S substituting for Al at the Σ11 (113)[1-10] symmetric tilt grain boundary in L12 Al3Sc, 0.9 solute atoms per nm²; RPBE (remark: not checked against measurements); segregation energy at the most favorable site relative to the corresponding bulk Al<sub>3</sub>Sc site, negative if segregating -0.86 eV